Computed values

amorphous WO3 with 4.1 OH/nm² (model of the native oxide on W), reaction MoCl5 → MoCl4* + Cl* at a full inhibitor layer of (dimethylamino)trimethylsilane (bound by SiMe3(NMe2) + H* → SiC3H9* + C2H7N; 2.7 per nm²), slab cell with a surface area of 1.46 nm² by r²SCAN+rVV10 (remark: an unconfirmed saddle; one patch of a glass that a learned potential made) -> length of the reacting Mo–O bond in the transition-state structure 2.83 Å, length of the reacting Cl–W bond in the transition-state structure 4.34 Å, length of the reacting Mo–Cl bond in the transition-state structure 2.28 Å, length of the reacting O–W bond in the transition-state structure 1.72 Å
bare cubic TaN(100), distorted, I atom (bonded to Ta of the surface) of reacted SiH2I2 (split into H2ISi (on Ta) and I (on Ta)), coverage 0.65 per nm² by r²SCAN+rVV10 (remark: the thin slab distorts; the surface is metastable, as it has a lower form; other products may be lower) -> adsorbate–surface I–Ta bond length 2.82 Å, height h above the top non-H atom of the adsorbate-free slab 2.2 Å
gaseous SnH3(OiPr), name: trihydrido(isopropoxo)tin by binary-encounter-Bethe (BEB) theory on Hartree-Fock orbitals with an ωB97M-V threshold (remark: not checked against measurements) -> maximum total EI cross section 14.3 Å², electron energy at which the ionization cross section peaks 74 eV
first transition structure in the reaction where H3PO4 cleaves the Si–N bond of Si(OH)3–NH2 (a molecular model of silicon nitride) in water, 2 further explicit waters, etchant at 1 mol/L, associative path; at this point: Si-O forms by B3LYP-D4/C-PCM -> distance between the central Si and the leaving N 1.843 Å, unsigned wavenumber of the imaginary mode 55 cm^-1, forming Si–O bond distance 2.728 Å, forming bond–leaving group bond angle 171 degrees
polar orthorhombic (Pca21) ZrO2 with Al on 12.5% of the cation sites, Ti on 6.25% of the cation sites and compensating vacancies on 3.12% of the O sites, stress-free, one quasi-random Zr26Al4Ti2O62 cell, single domain, axis 1 the long one and 3 along the polarization as counted from fluorite by DFT (LDA) (remark: not checked against measurements) -> stiffness coefficient C44 67 GPa, stiffness coefficient C55 54 GPa, stiffness coefficient C66 78 GPa
Ga-doped antipolar orthorhombic Pbca Hf0.5Zr0.5O2 with 6.25% Ga on the cation sites and 1.56% charge-compensating O vacancies on the O sites, in-plane cell vectors of the polar phase's (111) plane scaled by +2% biaxial strain, own orientation of lowest energy, one special quasi-random Hf15Zr15Ga2O63 cell by r²SCAN+rVV10 -> effective coordination number of oxygen 3.3, average bond distance of O to its bonded neighbors 2.135 Å
a-SiO2 (1 OH per 6 Si, Si36O75H6 supercell), one CO molecule by PBE0-D3(BJ) on r²SCAN+rVV10 geometries (remark: not checked against measurements; the glass is a bond-switching model) -> solution energy E_sol at the lowest-energy site (gas-phase reference, negative = bound, median over 5 simulation cells) -0.33 eV
surface reaction CHCC_ads → CCC_ads + H_ads on single-crystal Ru(10-15) by r²SCAN+rVV10//rev-vdW-DF2 (remark: not checked against measurements) -> energy of reaction with all species adsorbed separately 0.29 eV
bixbyite In2O3 (Ia-3), S_O, charge 0, atom: O with 4 In at 2.11 to 2.25 Å, 4.3 Å from the defect by DFT (r2SCAN) -> ground-state Bader charge of O -1.28 e, defect-induced change in the Bader charge on oxygen 0.01 e
bare RuAl(110), surface Ru atom (bonded to 6 Al and 4 Ru, and to F of the adsorbate; level with the adsorbate-free surface's top heavy atom; one of 2 alike) beside reacted F2 (split into 2 × F (on Al and Ru)), coverage 1.00 per nm² by r²SCAN on r²SCAN+rVV10 geometries (remark: other products may be lower) -> Bader charge on Ru in the ground state -1.49 e, Q_Bader of Ru (final state, incl. core-hole charge) -1.37 e
amorphous In-Ga-Zn-O (In:Ga:Zn = 5:1:6), O atom (bonded to 2 In and 2 Zn; 2.89 Å from the defect) at interstitial H (charge -1; as a hydroxyl; nearest metals Zn at 2.4 Å, Zn at 2.5 Å, In at 2.7 Å, Zn at 2.9 Å and Zn at 3.3 Å) by DFT (r2SCAN) (remark: such values missed their lab check; a learned potential made the glass; it may ionize in a larger cell; metals trap two of the electrons, and in HSE06 such forms are almost never as stable as charge +1; the sign means little, as η is near 1) -> oxygen-17 quadrupolar coupling C_Q -1.85 MHz, EFG asymmetry parameter η 0.98
CH3CH(CH3)NCCH2 on Ni/Si-terminated NiSi(111) by optB88-vdW//rev-vdW-DF2 (remark: the same calculation in rev-vdW-DF2 missed its lab check on binding energies) -> G_ads (harmonic), 10 Pa, 200 °C -1.14 eV, G_ads (harmonic), 10 Pa, 300 °C -0.82 eV, G_ads (harmonic), 10 Pa, 400 °C -0.51 eV
graphite (0001) substrate, one impact of a neutral 48 eV Ar atom, incident along the normal, aimed at a point 0.1 Å from the highest C atom, on a line that passes 0.10 Å from C at the top and 1.36 Å from C at the top, slab at 0 K by r²SCAN molecular dynamics (remark: not checked against measurements; the whole top sheet rose, which only so small a cell allows; one trajectory, not a mean) -> residual broken-bond count in the slab 0.00
gaseous CI, name: iodomethylidyne radical by ωB97X-D3(BJ) -> Hirshfeld charge of the carbon atom -0.11 e, Hirshfeld charge of the iodine atom 0.11 e, C Hirshfeld spin population 0.84, I Hirshfeld spin population 0.15
tetragonal PbTiO3 (P4mm), Cu on Pb's site by DD-RSH-CAM (remark: this method missed its lab check) -> highest stable defect charge state 0.00 e, lowest stable charge state -1 e
gas-phase dissociative electron attachment e⁻ + AlMe2(NHMe) → AlMe(NHMe) + CH3⁻ by CCSD(T)//ωB97X-D3(BJ) (remark: not checked against measurements) -> 0 K thermochemical threshold energy 3.51 eV
gaseous POI, name: iodooxophosphorus by binary-encounter-Bethe (BEB) theory on Hartree-Fock orbitals with an ωB97M-V threshold (remark: not checked against measurements) -> total electron-impact ionization cross section at 70 eV 9.13 Å², total electron-impact ionization cross section at 100 eV 8.64 Å², total electron-impact ionization cross section at 200 eV 6.61 Å², total electron-impact ionization cross section at 500 eV 3.78 Å², total electron-impact ionization cross section at 1000 eV 2.27 Å²
gaseous Co(OAc), name: (acetato)cobalt by ωB97M-V without VV10//ωB97X-D3(BJ) -> electric dipole moment 2.03 D
reaction Al(acac)(CH3)2* → Al(acac)(CH3)* + CH3* on Rh(211), acac: acetylacetonate by harmonic transition-state theory on rev-vdW-DF2 (remark: this method missed its lab check on barriers; an earlier saddle may be higher) -> log10 of the forward rate coefficient in s⁻¹ at 200 °C 13.0, log10 of the forward rate coefficient in s⁻¹ at 300 °C 13.1, log10 of the forward rate coefficient in s⁻¹ at 400 °C 13.1, log₁₀(k_−1/s⁻¹), reverse step, per site with θ = 1 for each reacting adsorbate, T = 300 °C 3.0, log10 of the reaction probability per incident gas molecule at 300 °C 0.0
P63mc ZnO containing 1.2×10²¹ cm⁻³ of F_O substitutional defects (2.78% of O sites), periodically repeated neutral dopants, lattice constants fixed at the undoped r2SCAN values, no SOC by TASK on r²SCAN geometries (remark: not checked against measurements) -> theoretical Eg (undoped host) 2.069 eV
Mo(110)-(2×1)-O (θ = 1/2, 3-fold hollow sites), Mo atom (in F4Mo; bonded to 4 F, and to 2 O of the surface) of reacted MoF6 (split into F4Mo (on Mo and O) and 2 × F (on Mo)), surface coverage 0.89 nm⁻² by r²SCAN+rVV10 (remark: other products may be lower) -> minimum Mo–F bond length 1.85 Å, largest bonded Mo–F distance 2.15 Å, shortest Mo–O bond length to the surface 1.86 Å, longest Mo–O bond length to the surface 2.13 Å, height h above the top non-H atom of the adsorbate-free slab 1.5 Å
amorphous In-Ga oxide (In:Ga = 2:1), O atom (bonded to 2 In and 2 Ga; 2.59 Å from the defect) at an O vacancy holding one H (charge +1; as H on metal; the missing O was bonded to 3 In and 1 Ga; nearest metals In at 2.1 Å, Ga at 2.1 Å, In at 2.4 Å, In at 2.6 Å and In at 3.3 Å) by HSE06 on r²SCAN geometries (remark: such values missed their lab check; a learned potential made the glass) -> oxygen-17 quadrupolar coupling C_Q -3.22 MHz
Cl substituting for one Co atom in the top layer of Co/Si-terminated CoSi2(110), off-site relaxation of Cl by BEEF-vdW on rescaled rev-vdW-DF2 geometries (remark: the same calculation in rev-vdW-DF2 missed its lab check on pure metals) -> energy to replace cobalt with chlorine, using ferromagnetic solid cobalt and gas-phase HCl minus ½ H2 as reservoirs 0.25 eV, E_segr from a like site at 3.8 Å depth to this site (negative if exothermic) -3.79 eV
clean (110) surface of tungsten, HfCl4 adsorbed on a full inhibitor layer of methanethiol (bound by MeSH → CH3S* + ½ H2; 8.1 per nm²), less one molecule per cell,, slab cell with a surface area of 1.48 nm² by transition-state theory on r²SCAN+rVV10 (remark: not checked against measurements; the reference layer relaxed to a lower form; with estimated vibrations) -> log10 of the molecular desorption rate constant in s⁻¹ at 150 °C 12.6
otherwise clean Si(001)-2×1, reaction PCl2* → PCl* + Cl* (decomposition of an adsorbed fragment; the group's Cl moves to a surface Si atom that is two bonds from its site, and its P atom bonds to a surface Si atom that is two bonds from its site) at the two atoms of one dimer (Si-PCl2 and Si-Cl), 2.36 nm² cell by r²SCAN+rVV10 (remark: a bare dimer is flat rather than buckled in some state) -> zero-point energy correction to the activation energy -0.02 eV, ΔE_ZPE of the reaction 0.02 eV
bare MgO(100), O atom (bonded to Mo, and to Mg of the surface; O-Mo 1.72 Å, O-surface Mg 2.13 Å) of intact adsorbed MoO2Cl2, coverage 0.71 per nm² by r²SCAN on r²SCAN+rVV10 geometries (remark: a bond of the surface opens) -> Bader charge on O in the ground state -0.93 e
wurtzite AlN (P63mc), O on N's site, charge 0, spin 1/2, about Cs symmetry, nucleus: Al with 4 N at 1.87 to 1.90 Å, 3.12 Å from the atom with the most spin, mean of 2 alike by PBEsol on HSE06 geometries (remark: this charge is never the stable one; the isotropic part lacks core polarization) -> ²⁷Al isotropic hyperfine coupling constant 35.1 MHz, axial hyperfine coupling constant b of ²⁷Al with A∥ = a + 2b 1.24 MHz
polar orthorhombic (Pca21) Hf0.5Zr0.5O2 with Dy on 18.8% of the cation sites and compensating vacancies on 4.69% of the O sites, zero stress, one Hf13Zr13Dy6O61 special quasirandom structure (SQS) by r²SCAN+rVV10 (remark: the polar phase is strongly distorted; a more distorted form of the stress-free polar phase is lower) -> effective coordination number of dysprosium 6.7, average bond distance of Dy to its bonded neighbors 2.293 Å, effective coordination number of hafnium 6.5, average bond distance of Hf to its bonded neighbors 2.124 Å, effective coordination number of zirconium 6.3, average bond distance of Zr to its bonded neighbors 2.137 Å
CuI + NH3 → CuH(NH2)I (gas phase, oxidative addition) by ωB97M-V//ωB97X-D3(BJ) -> Eckart-barrier tunnelling transmission coefficient at 100 °C for the highest saddle point along the triplet reaction path 8.4, Eckart-barrier tunnelling transmission coefficient at 200 °C for the highest saddle point along the triplet reaction path 3.2, Eckart-barrier tunnelling transmission coefficient at 300 °C for the highest saddle point along the triplet reaction path 2.1, Eckart-barrier tunnelling transmission coefficient at 400 °C for the highest saddle point along the triplet reaction path 1.7
amorphous In-Ga oxide (In:Ga = 1:1), Ga atom (bonded to 4 O; 2.80 Å from the defect) at interstitial H (charge +1; as a hydroxyl; nearest metals In at 2.7 Å, Ga at 2.7 Å, In at 2.7 Å, Ga at 2.8 Å and In at 2.9 Å) by HSE06 on r²SCAN geometries (remark: such values missed their lab check; a learned potential made the glass; includes a lasting rearrangement of the glass) -> C_Q(⁷¹Ga) 6.8 MHz
ZnGaInO4 (P2/m), F_i-F_i associate, Ga and Zn ordered in rows, charge -1, spin 1/2, about Cs symmetry, nucleus: In with 6 O at 2.15 to 2.24 Å, 4.58 Å from the atom with the most spin, mean of 2 alike by r²SCAN on HSE06 geometries (remark: this charge is never the stable one) -> quadrupolar coupling constant CQ of ¹¹⁵In 159 MHz, net unpaired spin inside the atomic Voronoi polyhedron 0.001 electrons
gaseous Rh(MeCp)(C2H4), name: (ethylene)(methylcyclopentadienyl)rhodium by ωB97M-V//ωB97X-D3(BJ) (remark: not checked against measurements) -> IE_v 6.83 eV, adiabatic ionization potential 6.47 eV, vertical electron affinity 0.49 eV, adiabatic EA 0.96 eV, vertical detachment energy of the anion 1.32 eV